Simulation summary

β-trisilicon tetranitride (#176), Sb substituting for N (Sb_N), charge +1, spin 1/2, on the N site with 3 Si at a mean 1.74 Å, about Cs symmetry, nucleus: Si with 4 N at 1.68 to 1.96 Å, 2.61 Å from the atom with the most spin by PBEsol on HSE06 geometries (remark: this charge is never the stable one; the isotropic part lacks core polarization) -> ²⁹Si isotropic hyperfine coupling constant -17.9 MHz, axial component b of the ²⁹Si hyperfine tensor (A∥ = a + 2b) -11.5 MHz
4H-carborundum, vacancy-Mg pair (V_C–Mg_Si), 4H polytype, charge -1, spin 1/2, on the hexagonal site of C and the quasi-cubic site of Si, about Cs symmetry, nucleus: Si with 4 C at 1.88 to 1.89 Å, 6.26 Å from the atom with the most spin, mean of 2 alike by DD-PBE0 on HSE06 geometries (remark: the isotropic part lacks core polarization) -> ²⁹Si isotropic hyperfine coupling constant -16.0 MHz, axial component b of the ²⁹Si hyperfine tensor (A∥ = a + 2b) -1.15 MHz
diamond cubic Si (Fd-3m), Al on Si's site next to interstitial Cr, charge +1, spin 2, about Cs symmetry, nucleus: Si with 3 Si at 2.34 to 2.39 Å, 1 Al at 2.47 Å and 1 Cr at 2.75 Å, 2.75 Å from the atom with the most spin by hybrid DFT (HSE06) (remark: the isotropic part lacks core polarization) -> ²⁹Si isotropic hyperfine coupling constant -3.71 MHz, axial component b of the ²⁹Si hyperfine tensor (A∥ = a + 2b) -2.07 MHz
α-quartz SiO2 (P3221), Al on Si's site next to interstitial F, charge -1, spin 1/2, about C1 symmetry, nucleus: Si with 4 O at 1.63 to 1.70 Å and 1 F at 1.75 Å, 1.7 Å from the atom with the most spin by PBEsol on HSE06 geometries (remark: the isotropic part lacks core polarization) -> ²⁹Si isotropic hyperfine coupling constant 23.1 MHz, axial component b of the ²⁹Si hyperfine tensor (A∥ = a + 2b) -1.09 MHz
orthorhombic disilicon dinitride oxide (#36), Ti substituting for Si (Ti_Si), charge -1, spin 1/2, about C1 symmetry, nucleus: Si with 1 O at 1.64 Å and 3 N at 1.67 to 1.75 Å, 2.99 Å from the atom with the most spin by r²SCAN on HSE06 geometries (remark: the isotropic part lacks core polarization) -> ²⁹Si isotropic hyperfine coupling constant -24.1 MHz, axial component b of the ²⁹Si hyperfine tensor (A∥ = a + 2b) -1.00 MHz